Computed values

[HSE06 ΔSCF on r2SCAN+rVV10 geometries] bare monoclinic-phase ZrO2 (-111) substrate, Si atom (in Cl2Si; bonded to 2 Cl, and to 2 O of the surface) of the adsorbed product of the step SiCl3* → SiCl2* + Cl* (earlier: Si2Cl6 dissociates at its bond to SiCl3; SiCl3 = trichlorosilyl), coverage 0.75 per nm² (remark: its lab check passed, but had no case like this; the product may have lower forms): E_B(Si 2p3/2) (adsorbate-free surface E_vac = 0, calibrated to one experimental line) = 107.31 eV
[HSE06] C-type Dy2O3, substitutional Fe on the Dy site, at the 8a Wyckoff position with 6 O nearest neighbours, average distance 2.28 Å (remark: less sure for a partly filled d or f shell; the host's gap may be too narrow; this method missed its lab check): (2+/+) CTL above the VBM = 0.65 eV, (2+/+) CTL below the CBM = 4.81 eV, (+/0) CTL above the VBM = 0.94 eV, donor ionization energy (+/0) = 4.52 eV, acceptor ionization energy (0/-) = 3.43 eV, (0/-) CTL below the CBM = 2.03 eV
[LAK on r2SCAN+rVV10 geometries] O-substituted 2H-MoSe2 (P63/mmc, 6.25% of the Se sublattice, 2.0×10²¹ dopants/cm³), bulk layered crystal, periodic array of neutral dopants, at the undoped r2SCAN+rVV10 lattice, no spin-orbit coupling (remark: the same calculation in HSE06 missed its lab check; other states lie between the host-like edges): calculated doping-induced change in the separation of the host-like conduction and valence band edges = -0.062 eV
[HSE06] 2H-WS2 (space group P63/mmc), Ti substituting for W (Ti_{W}), net spin 0 μB at charge 0 and 1 μB at charge -1 (remark: from an extrapolated curve; such barriers missed their lab check, and real ones can be far lower): classical hole trapping barrier from configuration-coordinate potential energy curves, defect charge -1 before capture = 0.88 eV
[ωB97M-V//ωB97X-D3(BJ)] protonolysis of Si(CH3)3(N(CH3)2) by HBr in the gas phase, yielding SiBr(CH3)2(N(CH3)2) and CH4: Eckart tunnelling correction κ for the highest-energy TS at 100 °C = 1.1, Eckart tunnelling correction κ for the highest-energy TS at 200 °C = 1.1, Eckart tunnelling correction κ for the highest-energy TS at 300 °C = 1, Eckart tunnelling correction κ for the highest-energy TS at 400 °C = 1
[r2SCAN ΔSCF] amorphous In-Zn oxide (In:Zn = 1:3), Zn atom (neighbours O at 1.81, 1.90 and 1.92 Å; nearest metal Zn at 2.76 Å; 2.36 Å from the defect) at an O vacancy (charge +2; the missing O was bonded to 1 In and 3 Zn; nearest metals Zn at 2.4 Å, In at 2.4 Å, Zn at 2.5 Å, Zn at 2.7 Å and Zn at 2.9 Å) (remark: not checked against measurements; a learned potential made the glass; without the cell's charged background, about 0.2 eV higher per unit of positive charge): E_B(Zn 2p) − ⟨E_B(Zn 2p, defect-free film)⟩ = 0.94 eV
[r2SCAN on HSE06 geometries] polar orthorhombic HfO2 (space group Pca21), Ti–H defect pair (Ti_{Hf}–H_{i}), charge +2, spin 1/2, about C1 symmetry, nucleus: O with 3 Hf at 2.01 to 2.20 Å, 4.97 Å from the atom with the most spin (remark: the electron may be partly the host's own; in a test radical the isotropic part was over 25% off the all-electron value): a_iso(¹⁷O) = -5.07 MHz, anisotropic part b of the ¹⁷O hyperfine interaction (A∥ = a_iso + 2b) = -4.43 MHz
[HSE06+rVV10 on r2SCAN+rVV10 geometries] one Sr atom on free-standing monolayer 1H-MoS2 with O substituting both S atoms of one column (remark: not checked against measurements; may not be converged; assumes that the spin changes freely): ΔE‡ for passage through the sheet, relative to the landing site = 6.67 eV